Computed values

* conversion of adsorbed Al(CH3)3Cl and adsorbed Rh(CO)2 into adsorbed Al(CH3)2Cl and adsorbed Rh(CH3)(CO)2 on Al/Rh-terminated RhAl(110): rev-vdW-DF2 (remark: this method missed its lab check; a pose with a barely broken bond is lower) barrier height from the separately adsorbed reactants 0.71 eV
* elementary step *MoO2F2 + *Si(CH3)3 → *MoO2F + *SiF(CH3)3 on the Mo(110) surface: RPBE//rev-vdW-DF2 (remark: a lower minimum lies just before the saddle; only an estimate, as no saddle converged; further bonds break past the saddle) barrier height from the separately adsorbed reactants 1.76 eV
* the reaction Ti(NH2)Cl3* + H* → Ti(NH2)Cl2* + HCl* on N/Ti-terminated TiN(100): RPBE//rev-vdW-DF2 (remark: freeing the products takes more than this barrier; only an estimate, as no saddle converged; a reactant or product has no intact minimum) barrier height from the separately adsorbed reactants 1.98 eV
* hydrogen-transfer step NH3* + Me-amd* → NH2* + HMe-amd* over Ru(0001), HMe-amd: N,N'-dimethylacetamidine, Me-amd: N,N'-dimethylacetamidinate: rev-vdW-DF2 (remark: this method missed its lab check) barrier height from the separately adsorbed reactants 0.74 eV
* conversion of adsorbed Al(C2H5)3Cl and adsorbed ScCl2 into adsorbed Al(C2H5)2Cl and adsorbed Sc(C2H5)Cl2 on Al/Sc-terminated Al3Sc(111): r2SCAN+rVV10//rev-vdW-DF2 (remark: the same calculation in rev-vdW-DF2 missed its lab check; the saddle is only one stage's, and another may be higher; DFT didn't follow the whole path) barrier height from the separately adsorbed reactants 0.25 eV
* reaction Ni(CH2CHCH2)(Cp)* + H* → Ni(CH2CHCH2)* + CpH* on Si-terminated NiSi2(111): RPBE//rev-vdW-DF2 (remark: the path may rise further; only an estimate, as no saddle converged) barrier height from the separately adsorbed reactants 1.19 eV
* *MoCl5 + *SiI3 → *MoCl4 + *SiClI3 on Si-terminated Mo3Si(110): r2SCAN+rVV10//rev-vdW-DF2 (remark: the same calculation in rev-vdW-DF2 missed its lab check) barrier height from the separately adsorbed reactants 0.96 eV
* the reaction CH3N(C)CH2CNCH2* + O* → CH3N(C)CH2CNCH* + OH* on Ni(111): RPBE//rev-vdW-DF2 barrier height from the separately adsorbed reactants 1.43 eV